Simulation summary

Task: estimate the r2SCAN meta-GGA result for H<sub>i</sub> in cubic BAs (charge +1, Cs symmetry).
Answer: length of the H–B bond at the defect center in a supercell of 64 lattice sites with single-k-point sampling 1.255 Å and net integrated spin magnetization 0 μB